DFT results

crystal & symmetry & functional & remark & ΔE$_{f}$ [eV per atom] \\
\hline
HfRu5 & F-43m & SevenNet-0 (machine-learned potential) & - & -0.02 \\
Zr$_{2}$NO & R-3m & DFT-PBEsol & - & -2.30 \\
TiCrO$_{3}$ & R3c & DFT (LDA) & doubtful: it includes the strain energy of another functional's geometry & -2.77 \\
Mn$_{2}$Pd & P-3m1 & SevenNet-l3i5 (machine-learned potential) & - & 0.12 \\
Sn$_{2}$PI & Pmc2$_{1}$ & rev-vdW-DF2 & - & -0.14 \\
Zr$_{2}$V$_{3}$Mn & R-3m & DFT-PBEsol & - & -0.12 \\
InGa$_{2}$AlO$_{6}$ & R3 & MACE-MPA-0 (machine-learned potential) & - & -2.19 \\
ErYInCd & F-43m & DFT-PBEsol & - & -0.50 \\
Cd2Zn2S3Se & R3m & r²SCAN+D3(BJ) & doubtful: it includes the strain energy of another functional's geometry & -0.83 \\
NiS3 & Pmmm & PET-OMat-S (machine-learned potential) & - & 0.19 \\
ReMn2Sn & Fm-3m & DFT (LDA) & doubtful & 0.29 \\
K$_{6}$TiMn$_{2}$F$_{18}$ & P-3m1 & PBE+U & - & -3.07 \\
K$_{3}$RbNa$_{4}$Se$_{4}$ & P-43m & PET-OMat-S (machine-learned potential) & - & -1.02 \\
C49 titanium digermanide & - & DFT-PBE & - & -0.41 \\
Li2TaNbO6 & Amm2 & revPBE & - & -2.47 \\
NaLuPd$_{6}$O$_{8}$ & Pm-3 & SevenNet-l3i5 (machine-learned potential) & - & -1.09 \\
CoPtCu & P3m1 & DFT-PBEsol & - & 0.04 \\
NaLaTi2O6 & Imm2 & DFT (r2SCAN) & - & -3.37 \\
HfTa$_{3}$C$_{4}$ & C2/m & DFT (r2SCAN) & - & -0.87 \\
Pb$_{2}$ZrSnO$_{6}$ & P4/mmm & MS2 & doubtful: it includes the strain energy of another functional's geometry & -2.08 \\
delafossite copper tantalum nitride & - & DFT (r2SCAN) & - & -0.73 \\
ordered Sb$_{2}$S$_{1.5}$Te$_{1.5}$ & R3m & PET-OMat-S (machine-learned potential) & doubtful: it includes the strain energy of another functional's geometry & -0.15 \\
AuInSe$_{2}$ & P3m1 & DFT-PBEsol & - & -0.18 \\
LaBiGa$_{2}$O$_{6}$ & P-3m1 & DFT-PBE & - & -2.02 \\